{"formula": "amorphous Si3N4 with 4.3 NH2 and 4.3 NH per nm²", "case": "reaction Mo(MeCp)(CO)2(NO) → Mo(MeCp)(CO)(NO)* + CO (Mo(MeCp)(CO)2(NO) = dicarbonyl(methylcyclopentadienyl)(nitrosyl)molybdenum) at a full inhibitor layer of acetylacetone (enol) (bound by Hacac + NH2* → C5H7O2* + NH3; 3.4 per nm²), 1.16 nm² cell, gas at 10 Pa", "xc": "transition-state theory on rev-vdW-DF2//r2SCAN+rVV10", "remark": "not checked against measurements; from a constrained structure, not a true saddle; its edge-sharing tetrahedra may be unusually reactive; one patch of a glass that a learned potential made; the final products' energy is unknown; the slab has a lower form; with estimated vibrations", "log10 of the net rate per site in s⁻¹, ignoring competing reactions (150 °C)": -53.7, "log10 of the net rate per site in s⁻¹, ignoring competing reactions (250 °C)": -43.8, "log10 of the net rate per site in s⁻¹, ignoring competing reactions (350 °C)": -37.0}
{"formula": "clean (0001) surface of ruthenium", "case": "reaction RuO4 → RuO3* + O* at a full inhibitor layer of butyl(dimethylamino)dimethylsilane (bound by SiMe2(nBu)(NMe2) → SiC8H20N* + ½ H2; 1.9 per nm²), less one molecule per cell,, 1.57 nm² cell, gas at 10 Pa", "xc": "transition-state theory on optB88-vdW//r2SCAN+rVV10", "remark": "not checked against measurements; an unconfirmed saddle; its electronic state is in doubt; with estimated vibrations", "log10 of the net rate per site in s⁻¹, ignoring competing reactions (150 °C)": 4.3, "log10 of the net rate per site in s⁻¹, ignoring competing reactions (250 °C)": 4.3, "log10 of the net rate per site in s⁻¹, ignoring competing reactions (350 °C)": 4.2}